* orthorhombic ordered Hg0.2Zn0.8S0.8Se0.2 in Imm2: PET-OMat-S (machine-learned potential) cell volume per atom 22.1 Å³/atom
* hexagonal PtLaTe in P-6m2: PET-OMat-S (machine-learned potential) cell volume per atom 25.7 Å³/atom
* rhombohedral ordered Si0.5Ge0.5 in R-3m, +1.5% equibiaxial strain in (0001): GFN1-xTB (tight binding) cell volume per atom 23.5 Å³/atom
* monoclinic ordered Cd0.6Zn0.2Hg0.2Se0.6Te0.4 in Cm: r2SCAN cell volume per atom 29.9 Å³/atom
* cubic SnAlPt in F-43m: HSE06 cell volume per atom 19.4 Å³/atom
* VSeBr in P21/m: r²SCAN+D3(BJ) cell volume per atom 23.0 Å³/atom
* ZnO in P63mc: PBEsol cell volume per atom 11.8 Å³/atom
* rhombohedral ordered PbS0.4Se0.4Te0.2 in R3m: HSE06 cell volume per atom 29.2 Å³/atom
* orthorhombic TiAg2Cs2Se4 in C222: MACE-MPA-0 (machine-learned potential) cell volume per atom 32.2 Å³/atom
* VMn2 in I4/mmm: optB88-vdW cell volume per atom 11.5 Å³/atom
* monoclinic Nb2AlLuO8 in Cm: SevenNet-l3i5 (machine-learned potential) cell volume per atom 13.8 Å³/atom
* BaSr3Mg2As3P in Cm: PBEsol cell volume per atom 28.5 Å³/atom